{"compound": "ZrPdGa2", "space_group": "Pnma", "method": "DFT-r2SCAN", "formation energy [eV/atom]": -0.73}
{"compound": "SiNF", "space_group": "Pmn21", "method": "r2SCAN+rVV10", "volume [Å³/atom]": 11.2}
{"compound": "IrPt5", "space_group": "C2/m", "method": "DFT-r2SCAN", "formation energy [eV/atom]": 0.04}
{"compound": "Ba2Ru7O18", "space_group": "P-1", "system": "magnesium interstitial defect", "method": "DFT-r2SCAN", "remark": "may include the filling of a band", "binding energy of one added Mg atom [eV]": 3.19, "voltage for one added Mg atom [V]": 1.59}
{"compound": "Eu3HgO", "space_group": "Pm-3m", "system": "(100) surface", "method": "DFT-r2SCAN", "surface energy [J/m2]": 0.60}
{"compound": "germanium diselenide", "space_group": "Fdd2", "method": "HSE06 with spin-orbit coupling", "excess of the least direct gap over the band gap by HSE06 with spin-orbit coupling [eV]": 0.03, "narrowing of HSE06's band gap by spin-orbit coupling [eV]": 0.06}
{"compound": "PbSnTe2", "space_group": "R-3m", "method": "DFT-HSE06", "calculated band gap [eV]": 0.67}
{"compound": "Pt2AlTe6", "space_group": "P-31m", "method": "r2SCAN+D4", "formation energy [eV/atom]": -0.40}